Ru2AgCu5 (P3m1) by GGA-PBEsol => theoretical bandgap 0.0 eV
V2O5 (P-1) by DFT-LDA => theoretical bandgap 1.6 eV; vs lab value: V2O5 (Pmmn): band gap 2.3 eV
HfZr3STe7 (P3m1) by HSE12 => theoretical bandgap 0.0 eV
Sr3MoO6 (C2/m) by HSE => theoretical bandgap 3.7 eV
NaVF3 (Imma) by HSEsol => theoretical bandgap 2.5 eV
reidite (ZrSiO4) (I41/a), at 12 GPa by HSE => theoretical bandgap 6.3 eV; vs lab value: ZrSiO4 (body-centred tetragonal, I41/amd) at ambient pressure: band gap 6.5 eV (approximate experimental value)
Ca2BiTaO6 (C2/m) by SCAN => theoretical bandgap 2.6 eV
PbAs (P-3m1) by HSE => theoretical bandgap 0.0 eV